Calculations on a C atom (bonded to H and 2 C; one of 2 alike) of intact adsorbed thiophene on (1̄11)-oriented monoclinic HfO₂ after surface hydroxylation (2.3 × 10¹⁴ terminal and 2.3 × 10¹⁴ bridging OH groups/cm²) (surface coverage 0.76 nm⁻²) with r2SCAN ΔSCF on r2SCAN+rVV10 geometries (remark: its lab check passed, but had no case like this) yield a binding energy E_b of the carbon 1s level with respect to the vacuum level of the surface without adsorbates (calibrated to one measured line) of 289.95 eV. With RPBE ΔSCF on r2SCAN+rVV10 geometries, we obtain for a C atom (in C5MoO5; bonded to O and Mo; one of 3 alike) of the adsorbed product of the step Mo(CO)6 → Mo(CO)5* + CO* on clean (111) surface of copper (surface coverage 1.14 nm⁻²) (remark: its lab check passed, but had no case like this; the product may have lower forms) a C 1s binding energy (referenced to the Fermi level, calibrated to one measured line) of 285.87 eV. Calculations on a C atom (in C5H7O2; bonded to H and 2 C) of reacted acetylacetone (enol) (split into C5H7O2 (on Si) and H (on O)) on dried amorphous SiO₂ substrate with exposed, strained silicon sites and 1.4 × 10¹⁴ free OH groups per cm² (surface coverage 0.69 nm⁻²) with r2SCAN ΔSCF on r2SCAN+rVV10 geometries (remark: its lab check passed, but had no case like this; one small patch, and a learned potential made the glass; the surface is metastable, as it has a lower form; other products may be lower) yield a binding energy E_b of the carbon 1s level with respect to the vacuum level of the surface without adsorbates (calibrated to one measured line) of 290.95 eV. Calculations on a C atom (bonded to H, 2 C and In; one of 5 alike) of gaseous (cyclopentadienyl)indium (InCp) (isolated molecule) with r2SCAN ΔSCF on r2SCAN+rVV10 geometries (remark: its lab check passed, but lacked some of these elements) yield a C 1s binding energy (referenced to the vacuum level, calibrated to one measured line) of 289.87 eV, a ΔE_B(C 1s) relative to C bound to 4 H in CH₄(g) of -0.97 eV, an initial-state part of BE(C 1s) − BE(1s of C bonded to 4 H in CH₄ gas) of 0.61 eV and a C 1s BE shift due to final-state effects, referenced to C with 4 bonded H neighbors in CH₄ vapor of -1.58 eV. With RPBE ΔSCF on r2SCAN+rVV10 geometries, we obtain for a C atom (in C13H17HfO; bonded to H, 2 C and Hf, and to Ru of the surface; one of 2 alike) of reacted Hf(MeCp)2Me(OMe) (split into C13H17HfO (on Ru) and CH3 (on Ru)) on clean (0001) surface of ruthenium (surface coverage 0.63 nm⁻²) (remark: its lab check passed, but had no case like this; other products may be lower) a C 1s binding energy (referenced to the Fermi level, calibrated to one measured line) of 284.47 eV. With HSE06 ΔSCF on r2SCAN+rVV10 geometries, we obtain for a C atom (in C10H24MoN3; bonded to 3 H and C; one of 6 alike) of the adsorbed product of the step O-H* + Mo(NtBu)2(NMe2)2 → O-Mo(NtBu)2(NMe2)* + HNMe2 on hydroxylated α-Al₂O₃ (0001) facet with bridge-bonded OH at a surface concentration of 15.3/nm² (surface coverage 0.73 nm⁻²) (remark: its lab check passed, but had no case like this; the product may have lower forms) a binding energy E_b of the carbon 1s level with respect to the vacuum level of the surface without adsorbates (calibrated to one measured line) of 289.34 eV. Calculations on a C atom (in C4F4; bonded to 2 C, and to 3 Mo of the surface) of reacted hexafluorobutadiene (split into C4F4 (on Mo) and 2 × F (on Mo)) on clean (110) surface of molybdenum (surface coverage 0.89 nm⁻²) with PBEsol ΔSCF on r2SCAN+rVV10 geometries (remark: its lab check passed, but had no case like this; other products may be lower) yield a C 1s binding energy (referenced to the Fermi level, calibrated to one measured line) of 283.86 eV. With RPBE ΔSCF on r2SCAN+rVV10 geometries, we obtain for a C atom (bonded to H and 2 C; C-C 1.38 to 1.41 Å; the higher in binding energy of 2 such) of gaseous benzotriazole (isolated gas-phase molecule) a C 1s binding energy (referenced to the vacuum level, calibrated to one measured line) of 290.50 eV and a ΔE_B(C 1s) relative to C bound to 4 H in CH₄(g) of -0.34 eV. With PBEsol ΔSCF on r2SCAN+rVV10 geometries, we obtain for a C atom (bonded to O and Mo, and to Ni and Al of the surface; one of 2 alike) of intact adsorbed Mo(CO)6 on NiAl(110) (clean surface) (surface coverage 1.08 nm⁻²) (remark: its lab check passed, but had no case like this; at best metastable, as a reacted form is lower) a C 1s binding energy (referenced to the Fermi level, calibrated to one measured line) of 285.59 eV. With PBEsol ΔSCF on r2SCAN+rVV10 geometries, we obtain for a C atom (in C12H30HfN3; bonded to 3 H and C; one of 6 alike) of the adsorbed product of the step N-H* + Hf(NEt2)4 → N-Hf(NEt2)3* + HNEt2 on β-Si3N4(0001) with 6.0 NH2 and 6.0 NH per nm² (coverage 0.67 per nm²) (remark: its lab check passed, but had no case like this; the product may have lower forms) a binding energy E_b of the carbon 1s level with respect to the vacuum level of the surface without adsorbates (calibrated to one measured line) of 288.88 eV. With PBEsol ΔSCF on r2SCAN+rVV10 geometries, we obtain for a C atom (bonded to H and 2 C) of intact adsorbed acetylacetone (enol) on bare C54-TiSi2(001) (coverage 0.64 per nm²) (remark: its lab check passed, but had no case like this; the thin slab distorts; the surface is metastable, as it has a lower form) a C 1s binding energy (referenced to the Fermi level, calibrated to one measured line) of 284.29 eV. Calculations on a C atom (bonded to 3 H and In; C-In 2.18 Å) of intact adsorbed (3-dimethylaminopropyl)dimethylindium on pristine am-InGaZnO₄ surface (surface coverage 0.86 nm⁻²) with PBEsol ΔSCF on r2SCAN+rVV10 geometries (remark: its lab check passed, but had no case like this; one small patch, and a learned potential made the glass; partly dissociated, with a bond stretched by over 18%; at best metastable, as a reacted form is lower) yield a binding energy E_b of the carbon 1s level with respect to the vacuum level of the surface without adsorbates (calibrated to one measured line) of 290.23 eV. Calculations on a C atom (in C2H5S; bonded to 2 H, C and S) of reacted EtSH (split into C2H5S (on Zr) and H (on O)) on hydroxylated (1̄11) surface of monoclinic ZrO₂ with 4.5 bridging OH groups per nm² (surface coverage 0.75 nm⁻²) with r2SCAN ΔSCF on r2SCAN+rVV10 geometries (remark: its lab check passed, but had no case like this; other products may be lower) yield a binding energy E_b of the carbon 1s level with respect to the vacuum level of the surface without adsorbates (calibrated to one measured line) of 289.63 eV. Calculations on a C atom (bonded to 3 H and Al; one of 2 alike) of gaseous hydridodimethylaluminium (AlHMe2) (isolated gas-phase molecule) with PBEsol ΔSCF on r2SCAN+rVV10 geometries (remark: its lab check passed, but lacked some of these elements) yield a C 1s binding energy (referenced to the vacuum level, calibrated to one measured line) of 289.75 eV and a ΔE_B(C 1s) relative to C bound to 4 H in CH₄(g) of -1.09 eV. Calculations on a C atom (bonded to N and 3 C) of gaseous (tert-butylimido)tris(dimethylamido)tantalum (Ta(NtBu)(NMe2)3) (isolated molecule) with HSE06 ΔSCF on r2SCAN+rVV10 geometries (remark: its lab check passed, but lacked some of these elements) yield a C 1s binding energy (referenced to the vacuum level, calibrated to one measured line) of 290.96 eV and a ΔE_B(C 1s) relative to C bound to 4 H in CH₄(g) of 0.12 eV. Calculations on a C atom (bonded to 2 O and C, and to N of the surface) of intact adsorbed acetic acid on AlN(101̄0) (clean surface) (surface coverage 1.08 nm⁻²) with PBEsol ΔSCF on r2SCAN+rVV10 geometries (remark: its lab check passed, but had no case like this; at best metastable, as a reacted form is lower) yield a binding energy E_b of the carbon 1s level with respect to the vacuum level of the surface without adsorbates (calibrated to one measured line) of 292.67 eV.